{"formula": "SiH3SiHSiH3 surface species on the silicon termination of C54-TiSi2(111) with N(CH3)2 preadsorbed at an areal density of 3.7 nm⁻²", "case": "slab area 1.36 × 10⁻¹⁴ cm² per cell", "xc": "r²SCAN+rVV10//rev-vdW-DF2", "remark": "the same calculation in rev-vdW-DF2 missed its lab check on clean surfaces; the surface itself rearranges; the layer rearranges into a higher form than its reference, and a lower one may exist", "formation energy relative to SiH4(g) and H2(g) [eV]": 0.28, "weakening of adsorption relative to the clean surface (positive if weaker) [eV]": 0.95}
{"formula": "Al(MeCp)(CH3) adsorbed on Al-terminated D023-ZrAl3(110)", "xc": "rev-vdW-DF2", "remark": "this method missed its lab check; some starts fell apart, so it may be short-lived", "formation energy w.r.t. Al(s) + CH4(g) + H2(g) [eV]": 5.67}
{"formula": "adsorbed Pt(C2H4)F5 on Pt(111)", "xc": "RPBE//rev-vdW-DF2", "remark": "the same calculation in rev-vdW-DF2 missed its lab check; some starts fell apart, so it may be short-lived", "formation energy referenced to solid Pt and gas-phase CH4, HF and H2 [eV]": 7.03}
{"formula": "O interstitial near the amorphous Hf0.5Zr0.5O2/amorphous SiO2 interface", "case": "1.2 Å into amorphous Hf0.5Zr0.5O2 from interface 1, bonded to 3 Zr at charge +1 and to 3 Zr at charge -2, EF at the VBM of amorphous Hf0.5Zr0.5O2, O2 molecule reference", "xc": "hybrid DFT (HSE06)", "remark": "one site in one model; includes a wider rearrangement of the stack; the defect moves or rebonds away from this site; not checked against measurements", "formation energy for a defect charge of -1 [eV]": 3.01, "formation energy for a defect charge of -2 [eV]": 4.30}
{"formula": "Al(N(CH3)2)F on the Al/Ru-terminated RuAl(110) surface", "xc": "r²SCAN+rVV10//rev-vdW-DF2", "remark": "the same calculation in rev-vdW-DF2 missed its lab check; the slab's lower magnetic state isn't used", "formation energy with Al(s), CH4(g), NH3(g), HF(g) and H2(g) as reference species [eV]": -1.78}
{"formula": "O interstitial near the amorphous HfO2/amorphous SiO2 interface", "case": "1.0 Å into the amorphous HfO2 from interface 2, bonded to 2 Hf + 1 O at charge +2, bonded to 2 Hf + 1 Si at charge -2, Fermi level at the VBM of amorphous HfO2, against O2 molecules", "xc": "hybrid DFT (HSE06)", "remark": "one site in one model; not checked against measurements", "formation energy for a defect charge of +2 [eV]": -1.61, "formation energy for a defect charge of +1 [eV]": 0.02}
{"formula": "near-interface P_In in an Al2O3/InP(001) stack with an In-terminated InP surface", "case": "0.9 Å into the InP from interface 1, the upper cation-terminated (001) face of InP against Al2O3, at a site bonded to 2 O + 2 P, Fermi level at the VBM of InP, against black P and tetragonal In", "xc": "DFT (r2SCAN)", "remark": "one site in one model; includes a wider rearrangement of the stack; not checked against measurements", "formation energy for a defect charge of 0 [eV]": 0.82, "formation energy for a defect charge of -2 [eV]": 3.85}
{"formula": "single H atom on RuSi (CsCl type) (110) terminated by both Ru and Si, with 6.2 preadsorbed N per nm²", "case": "slab area 0.97 × 10⁻¹⁴ cm² per cell", "xc": "optB88-vdW//rev-vdW-DF2", "remark": "the same calculation in rev-vdW-DF2 missed its lab check on clean surfaces; the surface itself rearranges", "formation energy with H2(g) as the reference state [eV]": -0.10, "weakening of adsorption relative to the clean surface (positive if weaker) [eV]": 0.09}
{"formula": "interstitial H near the interface of ZrO2/SiO2 on Si(001)", "case": "0.3 Å into the amorphous SiO2 from interface 4, the lower (001) face of Si against SiO2, bonded to 1 O at charge +1, bonded to 1 Si at charge -1, Fermi level at the VBM of Si, against H2 molecules", "xc": "HISS", "remark": "one site in one model; not checked against measurements", "formation energy for a defect charge of 0 [eV]": 1.75}
{"formula": "SiHI2 adsorbed on Si-terminated MnP-type RhSi(011) (axes b < a < c) precovered with 12.6 Si per nm²", "case": "slab area 1.58 × 10⁻¹⁴ cm² per cell", "xc": "RPBE//rev-vdW-DF2", "remark": "the same calculation in rev-vdW-DF2 missed its lab check on clean surfaces; the search may have missed a lower arrangement of the layer", "E_form (ref. HI(g), SiH4(g), H2(g)) [eV]": -1.45}
{"formula": "SiH2CH3 adsorbed on Ni/Si-terminated NiSi(111) precovered with 2.6 PF3 per nm²", "case": "1.16 nm² cell", "xc": "optB88-vdW//rev-vdW-DF2", "remark": "the same calculation in rev-vdW-DF2 missed its lab check on clean surfaces; the layer rearranges into a higher form than its reference, and a lower one may exist", "E_form (ref. CH4(g), SiH4(g), H2(g)) [eV]": -0.52, "weakening of adsorption relative to the clean surface (positive if weaker) [eV]": 0.23}
{"formula": "Al(EtCp)Cl adsorbed on Al-terminated Ni2Al3(10-11)", "xc": "r²SCAN+rVV10//rev-vdW-DF2", "remark": "the same calculation in rev-vdW-DF2 missed its lab check", "formation energy referenced to solid Al and gas-phase CH4, HCl and H2 [eV]": 4.99}
{"formula": "adsorbed C2 on Ir(100)", "xc": "r²SCAN+rVV10//rev-vdW-DF2", "remark": "the same calculation in rev-vdW-DF2 missed its lab check", "formation energy relative to CH4(g) and H2(g) [eV]": 3.26}
{"formula": "interstitial O near the interface of amorphous Al2O3 on amorphous In3GaZn2O8", "case": "6.2 Å into the amorphous In3GaZn2O8 from interface 2, bonded to 1 In + 2 O at charge +2, bonded to 2 In + 1 Zn at charge -2, Fermi level at the VBM of amorphous In3GaZn2O8, against O2 molecules", "xc": "hybrid DFT (HSE06)", "remark": "one site in one model; the defect moves or rebonds away from this site; its depth differs with its charge; not checked against measurements", "formation energy for a defect charge of -1 [eV]": 2.61}
{"formula": "an O vacancy near the interface of SiO2 on the polar faces of 4H-SiC (model 3)", "case": "2.3 Å into the amorphous SiO2 from interface 2, the C face, (000-1), of 4H-SiC against SiO2, at a site bonded to 2 Si, Fermi level at the VBM of 4H-SiC, against O2 molecules", "xc": "DFT (r2SCAN)", "remark": "one site in one model; not checked against measurements", "formation energy for a defect charge of +2 [eV]": 6.86, "formation energy for a defect charge of +1 [eV]": 6.55, "formation energy for a defect charge of 0 [eV]": 5.44}
{"formula": "molecular O2 interstitial defect in low-density a-InGaZnO4 (4.75 g/cc)", "case": "void-adjacent sites (mean), Fermi energy at the CB minimum, w.r.t. O2 gas", "xc": "hybrid DFT (HSE06)", "remark": "a learned potential made the glass; not checked against measurements, and a related check on crystals missed; without dispersion", "energy of formation for charge state 0 [eV]": -0.02, "energy of formation for charge state -1 [eV]": -0.51, "energy of formation for charge state -2 [eV]": -0.49}
{"formula": "SiH2I adsorbed on Si-terminated IrSi(011) (axes b < a < c) precovered with 2.5 CH2CHCH2 per nm²", "case": "slab area 1.57 × 10⁻¹⁴ cm² per cell", "xc": "optB88-vdW//rev-vdW-DF2", "remark": "the same calculation in rev-vdW-DF2 missed its lab check on clean surfaces", "E_form (ref. SiH4(g), HI(g), H2(g)) [eV]": -2.45}
{"formula": "silicon vacancy close to the Si(001)/Al2O3 interface", "case": "4.6 Å deep on the Si side of interface 1, upper Si(001)/Al2O3, 4-fold Si-bonded site, Fermi level at the valence-band maximum of Si, relative to Si", "xc": "hybrid DFT (HSE06)", "remark": "one site in one model; the defect moves or rebonds away from this site; a nearby site is lower; a lower state of another sort isn't counted; not checked against measurements", "formation energy for a defect charge of -2 [eV]": 4.88}
{"formula": "near-interface H_i at the GaN(1-100)/SiO2 interface", "case": "3.3 Å into the amorphous SiO2 from interface 1, bonded to 1 O at charge +1, bonded to 1 Si at charge -1, Fermi level at the VBM of GaN, against H2 molecules", "xc": "DFT (r2SCAN)", "remark": "one site in one model; its depth differs with its charge; not checked against measurements", "formation energy for a defect charge of +1 [eV]": -1.66}
{"formula": "SiH3 adsorbed on Si-terminated PtSi(011) (axes b < a < c) precovered with 3.8 CH3 per nm²", "case": "1.58 nm² cell", "xc": "optB88-vdW//rev-vdW-DF2", "remark": "the same calculation in rev-vdW-DF2 missed its lab check on clean surfaces", "formation energy relative to SiH4(g) and H2(g) [eV]": -0.88, "weakening of adsorption relative to the clean surface (positive if weaker) [eV]": 0.03}
{"formula": "a P vacancy near the interface of HfO2 on In-terminated InP(001)", "case": "8.0 Å into the InP from interface 1, the upper cation-terminated (001) face of InP against HfO2, at a site bonded to 4 In, Fermi level at the VBM of InP, against black P", "xc": "hybrid DFT (HSE06)", "remark": "one site in one model; not checked against measurements", "formation energy for a defect charge of 0 [eV]": 2.94, "formation energy for a defect charge of -1 [eV]": 3.88}
{"formula": "adsorbed SiHCl on Rh(100)", "xc": "RPBE//rev-vdW-DF2", "remark": "the same calculation in rev-vdW-DF2 missed its lab check", "E_form (ref. SiH4(g), HCl(g), H2(g)) [eV]": -1.93}
{"formula": "CN on the θ-CuAl2(101) surface terminated by Al and Cu", "xc": "rev-vdW-DF2", "remark": "this method missed its lab check", "E_form (ref. CH4(g), NH3(g), H2(g)) [eV]": 2.38}
{"formula": "CH2 adsorbed on Al/Co-terminated CoAl(110) precovered with 7.7 CH3 per nm²", "case": "0.91 nm² cell", "xc": "r²SCAN+rVV10//rev-vdW-DF2", "remark": "the same calculation in rev-vdW-DF2 missed its lab check on clean surfaces; the energy of spin polarization is rev-vdW-DF2's; the slab's lower magnetic state isn't used", "formation energy relative to CH4(g) and H2(g) [eV]": 1.76, "weakening of adsorption relative to the clean surface (positive if weaker) [eV]": 1.07}